Simulation summary

* regular Si atom (as a self-trapping site) near the interface of SiO2 on Si(001) (model 4), 2.9 Å into the amorphous SiO2 from interface 1, at a site bonded to 4 O, Fermi level at the VBM of Si: HISS (remark: one site in one model; not checked against measurements) charge-state 0 formation energy measured from the as-built neutral site 0.00 eV
* regular Hf atom (as a self-trapping site) near the interface of La-doped HfO2/SiO2 on Si(001), 3.9 Å into the amorphous HfO2 from interface 2, the first interface of SiO2 with HfO2, at a site bonded to 5 O, Fermi level at the VBM of Si: HISS (remark: one site in one model; not checked against measurements) charge-state 0 formation energy measured from the as-built neutral site 0.00 eV
* unbroken Si–Si bond near the interface of SiO₂ with relaxed Si₀.₅Ge₀.₅(001), 0.7 Å into the Si0.5Ge0.5 from interface 2, at a site bonded to 1 Ge + 1 O + 2 Si, Fermi level at the VBM of Si0.5Ge0.5: HSE06 (remark: one site in one model; not checked against measurements) charge-state 0 formation energy measured from the as-built neutral site 0.00 eV
* normal Ge-Ge bond near the interface between nitrided GeO₂ and Ge(001), 0.1 Å into the amorphous GeO2 from interface 2, at a site bonded to 3 Ge + 1 O, Fermi level at the VBM of Ge: r2SCAN (remark: one site in one model; not checked against measurements) charge-state 0 formation energy measured from the as-built neutral site 0.00 eV, charge-state -2 formation energy measured from the as-built neutral site 1.92 eV